Task: estimate the r2SCAN+rVV10 result for the band of the scissor of CH2 bonded to two C (one mode per cell) at the reacting site after the step O-H* + Ru(EtCp)(dmpd) → O-Ru(EtCp)* + Hdmpd (dmpd = 2,4-dimethylpentadienyl) on hydroxylated (101) face of α-cristobalite SiO$_{2}$ with 4.9 OH nm⁻² present as single silanols (1.6 nm² supercell) (remark: not checked against measurements; the product may have lower forms).
Answer: I$_{IR}$ per cell (E ⊥ surface) 2.4 km/mol

Q: What does harmonic transition-state theory on optB88-vdW//rev-vdW-DF2 give for breakdown of Co(CO)$_{3}$(NO) already adsorbed on Al/Co-terminated CoAl(110) into Co(CO)$_{2}$(NO)* and CO* (remark: the same calculation in rev-vdW-DF2 missed its lab check on barriers)?
A: The 200 °C forward rate constant, log10(k/s⁻¹) is 9.6, the 300 °C forward rate constant, log10(k/s⁻¹) is 10.0, the 400 °C forward rate constant, log10(k/s⁻¹) is 10.3, the log₁₀(k_−1/s⁻¹), reverse step, per site with θ = 1 for each reacting adsorbate, T = 300 °C is -1.5 and the log10 of the reactive sticking probability at 300 °C is 0.0.

Task: estimate the HSE06 ΔSCF on r2SCAN+rVV10 geometries result for a surface O atom (bonded to H and 2 Al; donating an H bond to O; 3.3 Å below the adsorbate-free surface's top heavy atom) beside reacted XeF2 (split into Xe (with no bond to the surface) and 2 × F (on Al)) on Al$_{2}$O$_{3}$ (amorphous, 7.2 surface OH per nm²) (surface concentration Γ = 0.90 nm⁻²) (remark: its lab check passed, but had no case like this; one small patch, and a learned potential made the glass; the surface is metastable, as it has a lower form; other products may be lower).
Answer: O 1s core ionization energy (relative to the vacuum level of the surface with no adsorbate, calibrated using one experimental peak) 536.83 eV and binding energy offset of the oxygen 1s photoemission peak from the substrate's own peak 0.84 eV

Task: estimate the HSE06 result for ordered Mg$_{0.5}$Zn$_{0.5}$Ag (Fm$\bar{3}$m) (remark: not checked against measurements).
Answer: ρ₀ × λ, isotropic constant electron mean free path 8.77 ×10⁻¹⁶ Ω m²